Calculated properties

amorphous In0.17As0.26Se0.57; r2SCAN+rVV10 (remark: a learned potential made the glass; this method failed its lab check; its conductivities tend to be low); Allen-Feldman thermal conductivity (100 K) 0.154 W/(m K); Allen-Feldman thermal conductivity (150 K) 0.166 W/(m K); Allen-Feldman thermal conductivity (200 K) 0.170 W/(m K); Allen-Feldman thermal conductivity (250 K) 0.173 W/(m K); Allen-Feldman thermal conductivity (400 K) 0.175 W/(m K); Allen-Feldman thermal conductivity (500 K) 0.176 W/(m K)
amorphous Ag0.13Ge0.19Sb0.38Te0.3; r2SCAN+rVV10 (remark: a learned potential made the glass); harmonic heat capacity (100 K) 0.181 J/(g K); harmonic heat capacity (150 K) 0.201 J/(g K); harmonic heat capacity (200 K) 0.210 J/(g K); harmonic heat capacity (250 K) 0.214 J/(g K); harmonic heat capacity (300 K) 0.216 J/(g K); harmonic heat capacity (400 K) 0.219 J/(g K)
amorphous Ga0.7Si0.3O1.65; r2SCAN+rVV10 (remark: a learned potential made the glass; this method failed its lab check; its conductivities tend to be low); Allen-Feldman thermal conductivity at 300 K 0.709 W/(m K); thermal diffusivity at 300 K 0.318 mm²/s
amorphous Ge0.39As0.24Se0.37; r²SCAN (remark: a learned potential made the glass); static dielectric constant 19.778
amorphous Zn0.67Ga0.26In0.07O1.16; r2SCAN+rVV10 (remark: a learned potential made the glass); density 5.47 g/cm³
amorphous SiZrOxNy (Si:Zr = 82:18, O:N = 33:67); r2SCAN+rVV10 (remark: a learned potential made the glass); mean Born charge (N) -2.52 e; mean Born charge (O) -2.15 e; mean Born charge (Si) 3.36 e; mean Born charge (Zr) 4.62 e
amorphous Zn0.49In0.38Ge0.13O1.32; r2SCAN+rVV10 (remark: a learned potential made the glass); density 5.967 g/cm³; Young's modulus 95.692 GPa; mean coordination of the cations 4.756; mean bond length 2.049 Å; formation energy -1.675 eV/atom
amorphous In0.32Zn0.3Ga0.22Ge0.16O1.43; r2SCAN+rVV10 (remark: a learned potential made the glass); density 5.800 g/cm³; Young's modulus 96.698 GPa; mean coordination of the cations 4.898; mean bond length 2.004 Å; formation energy -1.780 eV/atom
amorphous AlMgOxNy (Al:Mg = 70:30, O:N = 91:9); r2SCAN+rVV10 (remark: a learned potential made the glass); density 3.006 g/cm³; Young's modulus 142.860 GPa; mean coordination of the cations 4.419; mean bond length 1.874 Å; formation energy -2.958 eV/atom
amorphous Ti0.71Pb0.2Nb0.09O1.845; r2SCAN+rVV10 (remark: a learned potential made the glass); electronic dielectric constant 5.39; static dielectric constant 34.2
amorphous W0.44Si0.56; r²SCAN (remark: a learned potential made the glass; this method failed its lab check); total thermal conductivity (100 K) 1.28 W/(m K); total thermal conductivity (150 K) 1.81 W/(m K); total thermal conductivity (200 K) 2.30 W/(m K); total thermal conductivity (250 K) 2.79 W/(m K); total thermal conductivity (400 K) 4.26 W/(m K); total thermal conductivity (500 K) 5.28 W/(m K)
amorphous As0.16Te0.1Se0.48S0.26; r2SCAN+rVV10 (remark: a learned potential made the glass; this method failed its lab check; its conductivities tend to be low); Allen-Feldman thermal conductivity (600 K) 0.135 W/(m K)
amorphous Si–C–N (38 at.% Si, 33 at.% C and 29 at.% N, density 2.188 g/cm³); r2SCAN with HSE06's shift (remark: a learned potential made the glass; this method failed a lab check: refractive index); refractive index at 633 nm 2.374
amorphous Si-H-N (35 at.% H and 29 at.% N, balance Si, density 2.274 g/cm³); r2SCAN+rVV10 (remark: a learned potential made the glass); harmonic heat capacity (500 K) 1.18 J/(g K); harmonic heat capacity (600 K) 1.28 J/(g K)
amorphous Zr0.66Mg0.24Hf0.1O1.76; r²SCAN (remark: a learned potential made the glass); static dielectric constant 23.313
amorphous Sb43Si19Se28Te10; r2SCAN+rVV10 (remark: a learned potential made the glass); density 4.93 g/cm³